LAK on r2SCAN geometries predicts that an O atom (bonded to 3 In and 1 Zn; 3.44 Å from the defect) at an O vacancy (charge +2; the missing O was bonded to 1 In, 1 Ga and 1 Zn; nearest metals In at 2.2 Å, Zn at 2.2 Å, Ga at 2.8 Å, Zn at 3.1 Å and In at 3.5 Å) in a-InGaZnO₄ (low density, 5.24 g/cc) (remark: such values missed their lab check; a learned potential made the glass; includes a lasting rearrangement of the glass) has an electric quadrupole coupling constant C_Q of the O-17 nucleus of 3.64 MHz.